First-principles data

formula; space group; system; method; remark; isotropic ¹³C hyperfine coupling constant [MHz]; anisotropic ¹³C HFC A_aniso (A∥ = A_iso + 2A_aniso) [MHz]; integrated spin magnetization in the atom's Voronoi volume [electrons]
cubic diamond (carbon); -; Mg-Sn pair (Mg_C–Sn_C), charge +2, spin 1, about C3v symmetry, nucleus: C with 4 C at 1.52 to 1.55 Å, 2.37 Å from the atom with the most spin, mean of 6 alike; DD-PBE0 on HSE06 geometries; probably depends on the cell's size; 4.16; 1.67; 0.022
4H-silicon carbide; P63mc; Be-for-Si substitution adjacent to a vanadium-for-Si substitution, 4H polytype, charge -2, spin 1/2, on the hexagonal site of Si and the quasi-cubic site of Si, about Cs symmetry, nucleus: C with 2 Si at 1.83 Å, 1 V at 1.85 Å and 1 Be at 1.96 Å, 1.85 Å from the atom with the most spin; PBEsol on HSE06 geometries; -; -17.5; -2.36; -0.040